Computed values

At the r2SCAN+rVV10 level, Y₃CoAl₃Si₂ (space group No. 189) shows an electronic DOS in a window of about ±0.2 eV centered on the Fermi energy of 0.261 states/eV per atom.

According to vdW-DF-cx, Sc₅PSe₄ (space group No. 87) (+0.8% [100] uniaxial strain) has an electronic DOS in a window of about ±0.2 eV centered on the Fermi energy of 0.500 states/eV per atom.